* dissociation step *Al(CH3)2Br → *Al(CH3)Br + *CH3 on the (111) facet of Mo: RPBE//rev-vdW-DF2 ETS − EIS, with the adsorbed reactant as initial state 0.58 eV, transition-state energy relative to the gas-phase reactant -1.59 eV
* reaction cymene* → cyclo[C(C(CH3)2)CHCHC(CH3)CHCH]* + H* on Ru(10-11), cymene: p-cymene: rev-vdW-DF2 (remark: this method missed its lab check) ETS − EIS, with the adsorbed reactant as initial state 0.11 eV, transition-state energy relative to the gas-phase reactant -2.87 eV
* *NHNH → *NHN + *H over Rh(111): optB88-vdW//rev-vdW-DF2 (remark: the same calculation in rev-vdW-DF2 missed its lab check) ETS − EIS, with the adsorbed reactant as initial state 0.89 eV, transition-state energy relative to the gas-phase reactant -1.05 eV
* the reaction CH3CCHCCH* → CH3CCHC* + CH* on Ni/Si-terminated NiSi(111): r2SCAN+rVV10//rev-vdW-DF2 (remark: the same calculation in rev-vdW-DF2 missed its lab check) ETS − EIS, with the adsorbed reactant as initial state 1.75 eV
* *CH3CH2CH2CH → *CH3CH2CH2C + *H over Ir(111): RPBE//rev-vdW-DF2 (remark: the saddle is mainly another motion than the bond's breaking) ETS − EIS, with the adsorbed reactant as initial state 0.06 eV
* reaction Al(CH3)2(Cp)* → Al(CH3)(Cp)* + CH3* on Al-terminated γ-TiAl(110): r2SCAN+rVV10//rev-vdW-DF2 (remark: the same calculation in rev-vdW-DF2 missed its lab check; the saddle has no imaginary mode on a rigid slab; the slab's lower magnetic state isn't used) ETS − EIS, with the adsorbed reactant as initial state 0.02 eV, transition-state energy relative to the gas-phase reactant -1.27 eV
* the reaction CH2CH* → CH2C* + H* on Si-terminated C54-TiSi2(111): RPBE//rev-vdW-DF2 ETS − EIS, with the adsorbed reactant as initial state 1.24 eV
* SiHN(CH3)2(a) → N(CH3)2(a) + SiH(a) at the Si-terminated NiSi2(111) surface: r2SCAN+rVV10//rev-vdW-DF2 (remark: the same calculation in rev-vdW-DF2 missed its lab check) ETS − EIS, with the adsorbed reactant as initial state 0.54 eV
* the reaction Rh(C2H4)2(Cp)* → Rh(cyclo[CCHCHCHCH])(C2H4)2* + H* on Al/Rh-terminated RhAl(110): RPBE//rev-vdW-DF2 (remark: the reactant is unbound in this method, so this means little) ETS − EIS, with the adsorbed reactant as initial state 0.80 eV
* the reaction SiHCl2* → SiHCl* + Cl* on Ru/Si-terminated CsCl-type RuSi(110): optB88-vdW//rev-vdW-DF2 (remark: the same calculation in rev-vdW-DF2 missed its lab check) ETS − EIS, with the adsorbed reactant as initial state 0.79 eV
* CH2CC* → CH2* + C2* on Si-terminated RhSi(011) (MnP-type, b < a < c): RPBE//rev-vdW-DF2 ETS − EIS, with the adsorbed reactant as initial state 1.26 eV
* the reaction cyclo[CH2CH2CH2CH2CH2CH2CHCH]* → cyclo[CH2CH2CH2CHCH2CH2CHCH]* + H* on Al/Ir-terminated IrAl(110): RPBE//rev-vdW-DF2 ETS − EIS, with the adsorbed reactant as initial state 1.69 eV, transition-state energy relative to the gas-phase reactant 1.31 eV
* CH3C(CH2)N(ads) → CH2C(CH2)N(ads) + H(ads) on Al-terminated θ-phase CuAl2(001): RPBE//rev-vdW-DF2 (remark: the surface itself rearranges) ETS − EIS, with the adsorbed reactant as initial state 1.13 eV
* *SiHCl → *SiCl + *H over Ni(111): r2SCAN+rVV10//rev-vdW-DF2 (remark: the same calculation in rev-vdW-DF2 missed its lab check; the saddle is mainly another motion than the bond's breaking) ETS − EIS, with the adsorbed reactant as initial state 0.14 eV
* MoO2Cl* → MoO2* + Cl* on the Mo/N-terminated β-Mo2N(001) surface: r2SCAN+rVV10//rev-vdW-DF2 (remark: the same calculation in rev-vdW-DF2 missed its lab check; may include the slab's own magnetism) ETS − EIS, with the adsorbed reactant as initial state 0.35 eV
* SiCl2I* ⟶ SiClI* + Cl* at the Si-terminated (011) facet of PtSi (lattice constants b < a < c): r2SCAN+rVV10//rev-vdW-DF2 (remark: the same calculation in rev-vdW-DF2 missed its lab check) ETS − EIS, with the adsorbed reactant as initial state 0.45 eV
* the reaction Ti(NH)I4* → Ti(HI)NI3* on N/Ti-terminated TiN(100): r2SCAN+rVV10//rev-vdW-DF2 (remark: the same calculation in rev-vdW-DF2 missed its lab check; a much lower path may exist; only an estimate, as no saddle converged) ETS − EIS, with the adsorbed reactant as initial state 4.33 eV
* dissociation of adsorbed NHCH2CH2N into adsorbed NCH2CH2N and H on the Al/Ni-terminated NiAl(110) surface: RPBE//rev-vdW-DF2 ETS − EIS, with the adsorbed reactant as initial state 1.09 eV
* the reaction SiF(CH3)2* → Si(CH3)2* + F* on W(110): RPBE//rev-vdW-DF2 ETS − EIS, with the adsorbed reactant as initial state 0.44 eV
* CH3_ads → CH2_ads + H_ads on aluminum-terminated RuAl(100): r2SCAN+rVV10//rev-vdW-DF2 (remark: the same calculation in rev-vdW-DF2 missed its lab check) ETS − EIS, with the adsorbed reactant as initial state 2.00 eV
* Al(N(CH3)2)(C2H5)* → Al(N(CH3)2)* + C2H5* on the Al-terminated Al3Ti(110) surface: rev-vdW-DF2 (remark: this method missed its lab check; the top lies below the separated reactants or products) ETS − EIS, with the adsorbed reactant as initial state 0.88 eV
* formation of 2 hydrogen adatoms from adsorbed H2 on silicon-terminated IrSi(011) in the b < a < c cell setting: r2SCAN+rVV10//rev-vdW-DF2 (remark: the same calculation in rev-vdW-DF2 missed its lab check; the saddle is mainly another motion than the bond's breaking) ETS − EIS, with the adsorbed reactant as initial state 0.40 eV, transition-state energy relative to the gas-phase reactant 0.33 eV
* dissociation of adsorbed CNH into adsorbed CN and H on the Co/Si-terminated CoSi2(110) surface: optB88-vdW//rev-vdW-DF2 (remark: the same calculation in rev-vdW-DF2 missed its lab check) ETS − EIS, with the adsorbed reactant as initial state 0.90 eV
* dissociation step *CH3C(CH2)(CH3)NH2 → *CH3C(CH2)CH3 + *NH2 on the (111) facet of Cu: RPBE//rev-vdW-DF2 ETS − EIS, with the adsorbed reactant as initial state 1.01 eV